Simulation summary

an uncomplexed niobium point defect in HfO<sub>2</sub> with μ(O) at −4.3 eV relative to its reference was studied in VASP (HSE06 single points, Freysoldt) (remark: Fermi level 2 eV below the conduction edge), where its formation energy of the defect equals 0.535 eV.